Simulation summary

## amorphous InGaZnO4 (cooled at 270 K/ps), O atom (of those within 4 Å) whose 1s level changes most at an O vacancy (charge 0)
r²SCAN with half a core hole results
remark: such values missed their lab check; a learned potential made the glass; some sites may ionize in a larger cell; some sites aren't minima in HSE06; some sites include a lasting rearrangement of the glass
1σ width of the distribution of O K-edge spectral centroids over 32 absorbing sites: 0.30 eV
center of gravity of the O K-edge absorption between 528 and 548 eV, averaged over the 3 sites with 2 Ga and 1 Zn nearest neighbors (1 eV broadening, calibrated against the experimental ZnO peak): 539.14 eV
E$_{centroid}$ (O K-edge XAS, 528–548 eV, 1 eV broadening, calibrated to expt. ZnO peak, avg. of the 3 sites bonded to 2 In + 1 Ga + 1 Zn): 538.80 eV
center of gravity of the O K-edge absorption between 528 and 548 eV, averaged over the 3 sites with 2 In and 2 Zn nearest neighbors (1 eV broadening, calibrated against the experimental ZnO peak): 538.42 eV
O K-edge XAS centroid (528–548 eV, 1 eV broadening, calibrated to the measured ZnO peak, averaged over the 4 O sites bonded to 3 In): 538.40 eV
E$_{centroid}$ (O K-edge XAS, 528–548 eV, 1 eV broadening, calibrated to expt. ZnO peak, avg. of the 3 sites bonded to 1 In + 1 Ga + 1 Zn): 538.74 eV